Simulation summary

At the DFT (r2SCAN) level, rhombohedral Ca3Al2O6 [R-3, rhombohedral] shows a shear modulus of 57 GPa and a Young's modulus of 146 GPa. As measured, Ca3Al2O6 (Pa-3) has a Young's modulus of 145 GPa.

According to hybrid DFT (HSE06), Cu4TiTe4 [P-43m] has a theoretical least direct gap of 1.72 eV.